cubic ZnO2 (zinc peroxide) in Pa-3, cubic, (110) surface, film thickness 8.6 Å / LAK / CBM depth below vacuum: 3.84 eV
hexagonal Al2P2Sr in P6_3/mmc, hexagonal, neutral V_{P} center, relative to the pure elements, supercell of 40 atoms / PBEsol / defect formation energy: 3.36 eV
monoclinic Al8HfSc3 in Cm, monoclinic, neutral V_{Al} center (site 2 of 4), 36-atom simulation cell / r²SCAN+SOC / average DOS within approximately ±0.4 eV of the Fermi level: 0.541 states/eV per atom
monoclinic IrSiTe in P2_1/c, monoclinic, (001) surface, film thickness 8.7 Å / HSE06 (remark: doubtful: it includes the strain energy of another functional's geometry) / surface energy: 1.20 J m-2
orthorhombic Hg3MgSe2Te2 in Cmm2, orthorhombic / MS-PBEl / calculated electronic gap between occupied and empty levels: 0.067 eV
InGa3PAs3 in R3m, Cd substituting for In, 1 in 4 / HSE06 (remark: doubtful) / calculated widest DOS gap near the Fermi level EF: 0.650 eV / net spin magnetic moment per cell: 0.000 μ_B / maximum site-projected spin moment: 0.000 μ_B
orthorhombic TcBr3 (technetium tribromide) in Pmmn, orthorhombic, neutral V_{Tc} center, 32-atom simulation cell / LDA / average DOS within approximately ±0.4 eV of the Fermi level: 0.981 states/eV per atom
tetragonal GaAs (gallium arsenide) in P4_2/mnm, tetragonal, (100) surface, film thickness 10.4 Å / r2SCAN / valence band maximum below the vacuum level: 5.27 eV; vs experiment: GaAs (F-43m): ionisation energy = 5.4 eV (single crystal, (100) face, 298 K, photoemission yield spectroscopy)